{"compound": "RbKNa2SeS", "space_group": "#44", "method": "r2SCAN+D4", "remark": "doubtful: it includes the strain energy of another functional's geometry", "mixing energy relative to RbKNa2Se2 and RbKNa2S2 in the P4mm structure [meV atom⁻¹]": 3.954}